Computed values

PBEsol gives Ge substituting for C (next to 1 Nb and 3 Ta) in Ta2NbSiC4 (space group P3m1) (1 in 16) a substitution energy E_sub of 2.20 eV.
r2SCAN+D3(BJ) gives P at the S position (P_S) (site 1 of 2) in In₈TeS₂Se₅ (space group P3m1) (1 in every 6 substituted) a substitution energy E_sub of 1.95 eV.